BaMg2Si2 (I4/mmm), (103) surface; DFT-PBE; work function Φ: 3.26 eV
LaSn (Cmcm), (111) surface; DFT-PBE; work function Φ: 3.47 eV
KAcRh4As4 (Cmmm), (100) surface; r2SCAN+rVV10; work function Φ: 2.27 eV
SrMg2Pd (Cmcm), (041) surface; r2SCAN+rVV10; work function Φ: 3.07 eV
Rh3P2 (P-4m2), (100) surface; DFT (r2SCAN); work function Φ: 4.63 eV
C11b MoGe2, (001) surface; DFT-PBE; work function Φ: 4.37 eV
Ba3Si4 (Immm), (010) surface; DFT-PBE; work function Φ: 1.88 eV
OsSb2 (Pnnm), (010) surface; r2SCAN+rVV10; work function Φ: 4.89 eV